First-principles data

## cubic GaP, (Cd_Ga–Cd_Ga) defect complex, charge -1, spin 1/2, about C2v symmetry, nucleus: P with 3 Ga at 2.33 to 2.35 Å and 1 Cd at 2.53 Å, 3.92 Å from the atom with the most spin, mean of 2 alike
r²SCAN on HSE06 geometries results
remark: the isotropic part lacks core polarization
isotropic hfcc a(³¹P): 86.9 MHz
dipolar ³¹P hyperfine coupling T (A∥ = A_iso + 2T): 44.6 MHz